Formula; Symmetry; Theory; Mass density [g/cm³]; Energy relative to the most stable decomposition products [meV atom⁻¹]; Cohesive energy E_c [eV per atom]
AgGaTeSe; I212121; r²SCAN; 5.76; 14; 3.05